Calculated properties

triclinic C₁₁H₁₆N₂O₂SiW (P1̄) | r²SCAN+rVV10 | formation energy from the elements -0.16 eV/atom
monoclinic Y₂CeRb₂S₆ (C2/m) | r²SCAN+rVV10 | formation energy from the elements -2.13 eV/atom
rhombohedral Ir₃CaGe₇ (R3̄c) | r2SCAN meta-GGA | formation energy from the elements -0.42 eV/atom
monoclinic TiMgGd₂O₆ (P2₁/c) | r2SCAN meta-GGA | formation energy from the elements -3.53 eV/atom
Rb4Al2S5 (Pna21) | r²SCAN+rVV10 | formation energy from the elements -1.51 eV/atom
rhombohedral Cu₄Pt₃ (R3) | r2SCAN meta-GGA | formation energy from the elements -0.12 eV/atom
cubic GdLiFr₂Cl₆ (Fm3̄m) | r²SCAN+rVV10 | formation energy from the elements -2.49 eV/atom
hexagonal In₃NiLa₈ (P6₃mc) | r2SCAN meta-GGA | formation energy from the elements -0.45 eV/atom
triclinic WHoO₄Br (P1̄) | r2SCAN meta-GGA | formation energy from the elements -2.76 eV/atom
tetragonal ordered KI₀.₂Br₀.₈ (I4/mmm) | r²SCAN+rVV10 | formation energy from the elements -1.91 eV/atom
cubic PuScRa₂O₆ (Fm3̄m) | r2SCAN meta-GGA | formation energy from the elements -3.31 eV/atom
monoclinic Mg₃Mn₃As₄O₁₆ (P2₁/c) | r²SCAN+U | formation energy from the elements -2.03 eV/atom
cubic InCuPdZr (F4̄3m) | r2SCAN meta-GGA | formation energy from the elements -0.53 eV/atom
Lu2CuGe4O12 (P-1) | r²SCAN+U | formation energy from the elements -2.36 eV/atom
rhombohedral Hf₃O (R32) | r2SCAN meta-GGA | formation energy from the elements -1.46 eV/atom
hexagonal AlCrKH₆ (P6̄m2) | r2SCAN meta-GGA | formation energy from the elements -0.16 eV/atom
tetragonal Zn₄LaGe₃ (P4/mmm) | r2SCAN meta-GGA | formation energy from the elements -0.29 eV/atom
triclinic C₁₈H₁₆CdN₁₄O₂ (P1̄) | r²SCAN+rVV10 | formation energy from the elements -0.04 eV/atom
TaNbB4 (Immm) | r2SCAN meta-GGA | formation energy from the elements -0.72 eV/atom
tetragonal Co₃MoTi₄ (P4/mmm) | r2SCAN meta-GGA | formation energy from the elements -0.30 eV/atom
monoclinic C₄H₉ClO₂S (P2₁/c) | r²SCAN+rVV10 | formation energy from the elements -0.45 eV/atom
hexagonal Bi₂MnLa₆ (P6̄2m) | r²SCAN+rVV10 | formation energy from the elements -0.60 eV/atom
Rb3Sm2ErS6 (C2/m) | r²SCAN+rVV10 | formation energy from the elements -2.16 eV/atom
hexagonal Al₃IrLa₃Ge₂ (P6̄2m) | r2SCAN meta-GGA | formation energy from the elements -0.87 eV/atom